| crystal | symmetry | theory | result | experimental value |
|---|---|---|---|---|
| ordered Ta0.5Nb0.5B | No. 123 | PET-OMAD-S (machine-learned potential) | C44 134.0 GPa; isotropic Poisson ratio (VRH) 0.216; speed of sound (longitudinal, polycrystalline) 6.652 km s⁻¹; transverse sound velocity v_t of the polycrystalline aggregate 4.003 km s⁻¹; elastic Debye temperature θ_D 575.9 K | - |
| Au2InSn | No. 187 | MACE-MPA-0 (machine-learned potential) | C44 18.03 GPa; isotropic Poisson ratio (VRH) 0.407; speed of sound (longitudinal, polycrystalline) 2.779 km s⁻¹; transverse sound velocity v_t of the polycrystalline aggregate 1.099 km s⁻¹; elastic Debye temperature θ_D 129.4 K | - |
| RuCoAl2 | No. 123 | PET-OMAD-S (machine-learned potential) | C44 128.8 GPa; isotropic Poisson ratio (VRH) 0.256; speed of sound (longitudinal, polycrystalline) 6.838 km s⁻¹; transverse sound velocity v_t of the polycrystalline aggregate 3.914 km s⁻¹; elastic Debye temperature θ_D 561.4 K | - |
| digallium triselenide (Ga2Se3) | No. 167 | PET-OMAD-S (machine-learned potential) | C44 8.09 GPa; isotropic Poisson ratio (VRH) 0.396; speed of sound (longitudinal, polycrystalline) 3.995 km s⁻¹; transverse sound velocity v_t of the polycrystalline aggregate 1.661 km s⁻¹; elastic Debye temperature θ_D 201.8 K | - |
| CsCl-type CaTl | Pm-3m | LDA | C44 36.76 GPa; isotropic Poisson ratio (VRH) 0.266; speed of sound (longitudinal, polycrystalline) 3.137 km s⁻¹; transverse sound velocity v_t of the polycrystalline aggregate 1.771 km s⁻¹; elastic Debye temperature θ_D 196.7 K | - |
| L12 TiIr3 | Pm-3m | LDA | C44 264.3 GPa; isotropic Poisson ratio (VRH) 0.263; speed of sound (longitudinal, polycrystalline) 5.682 km s⁻¹; transverse sound velocity v_t of the polycrystalline aggregate 3.223 km s⁻¹; elastic Debye temperature θ_D 444.6 K | - |
| marshite (cuprous iodide) | - | GGA-PBEsol | C44 24.00 GPa; isotropic Poisson ratio (VRH) 0.351; speed of sound (longitudinal, polycrystalline) 3.466 km s⁻¹; transverse sound velocity v_t of the polycrystalline aggregate 1.659 km s⁻¹; elastic Debye temperature θ_D 187.2 K | C44 = 18.2 GPa (sphalerite), longitudinal speed of sound = 2.797 km/s (zincblende, single crystal, 300 K, Hill average of single-crystal constants, ultrasonic pulse), Debye temperature = 181 K (zincblende) |
| Ta2NbC3 | I4/mmm | MACE-MPA-0 (machine-learned potential) | C44 170.7 GPa; isotropic Poisson ratio (VRH) 0.266; speed of sound (longitudinal, polycrystalline) 7.292 km s⁻¹; transverse sound velocity v_t of the polycrystalline aggregate 4.120 km s⁻¹; elastic Debye temperature θ_D 608.5 K | - |
| GaBP2 | No. 156 | MACE-MPA-0+D3(BJ) (machine-learned potential) | C44 48.36 GPa; isotropic Poisson ratio (VRH) 0.305; empirically estimated Vickers hardness 7.281 GPa; speed of sound (longitudinal, polycrystalline) 6.632 km s⁻¹; transverse sound velocity v_t of the polycrystalline aggregate 3.515 km s⁻¹; elastic Debye temperature θ_D 472.6 K | - |
| NiCu2Al | No. 216 | GGA-PBEsol | C44 125.2 GPa; unscreened plasma energy averaged over polarisation directions 7.859 eV; orientation-averaged ρλ product 6.664 10⁻¹⁶ Ω m²; isotropic Poisson ratio (VRH) 0.387 | - |
| carborundum (SiC) | No. 156 | PET-OMAD-S (machine-learned potential) | C44 112.4 GPa; isotropic Poisson ratio (VRH) 0.194; speed of sound (longitudinal, polycrystalline) 11.43 km s⁻¹; transverse sound velocity v_t of the polycrystalline aggregate 7.045 km s⁻¹; elastic Debye temperature θ_D 1050 K | SiC (3C, F-43m): Debye temperature = 1200 K (300 K); SiC (phase not stated): longitudinal speed of sound = 11.7 km/s (ceramic, armour-grade tile, density 3.155 g/cm3, ultrasonic), transverse speed of sound = 7700 m/s (ceramic, hot-pressed); SiC (α, P63mc): Poisson's ratio = 0.14 |
| RbLaO2 | No. 166 | PET-OMAD-S (machine-learned potential) | C44 36.95 GPa; isotropic Poisson ratio (VRH) 0.224; speed of sound (longitudinal, polycrystalline) 5.518 km s⁻¹; transverse sound velocity v_t of the polycrystalline aggregate 3.292 km s⁻¹; elastic Debye temperature θ_D 405.0 K | - |
| ordered Mg0.5Zn0.5Se | No. 156 | PET-MAD-S 1.6+D3(BJ) (machine-learned potential) | C44 17.29 GPa; isotropic Poisson ratio (VRH) 0.328; speed of sound (longitudinal, polycrystalline) 4.415 km s⁻¹; transverse sound velocity v_t of the polycrystalline aggregate 2.236 km s⁻¹; elastic Debye temperature θ_D 258.3 K | - |
| strontium digermanide (SrGe2) | No. 164 | GGA-PBEsol | C44 40.42 GPa; isotropic Poisson ratio (VRH) 0.256; speed of sound (longitudinal, polycrystalline) 4.173 km s⁻¹; transverse sound velocity v_t of the polycrystalline aggregate 2.391 km s⁻¹; elastic Debye temperature θ_D 271.4 K | - |
| β-Pd3Mg | No. 221 | GGA-PBEsol | C44 75.35 GPa; isotropic Poisson ratio (VRH) 0.355; speed of sound (longitudinal, polycrystalline) 4.768 km s⁻¹; transverse sound velocity v_t of the polycrystalline aggregate 2.262 km s⁻¹; elastic Debye temperature θ_D 307.9 K | - |
| rock-salt yttrium monoselenide | - | GGA-PBEsol | C44 14.96 GPa; isotropic Poisson ratio (VRH) 0.320; speed of sound (longitudinal, polycrystalline) 4.730 km s⁻¹; transverse sound velocity v_t of the polycrystalline aggregate 2.434 km s⁻¹; elastic Debye temperature θ_D 285.2 K | - |